DFT results

| Crystal | Space group | Case | Theory | Calculated band-gap energy [eV] | lab value |
|---|---|---|---|---|---|
| α-ZrSi | Pnma | (010) surface plane, 5.7-Å-thick slab | GGA-PBE | 0.00 | bulk ZrSi (B27, Pnma): band gap 0 eV (metallic, no gap) |
| Hf2N2ClBr | R3m | sheet, 2 layers | r2SCAN+rVV10 | 2.23 | - |
| ordered InTe0.5Se0.125S0.375 | - | two-dimensional crystal | HSE | 1.69 | - |
| hexagonal ZnTiO3 | - | (10-11) surface plane, 8.4-Å-thick slab | HSE | 4.45 | bulk ZnTiO3 (R-3): band gap 3.06 eV |